gaseous OsCl, name: osmium monochloride by ωB97M-V//ωB97X-D3(BJ) => Os 6s share of the orbital emptied by vertical ionization 56 %, Os 5d share of the orbital emptied by vertical ionization 43 %, root-mean-square radius of the orbital emptied by vertical ionization 1.5 Å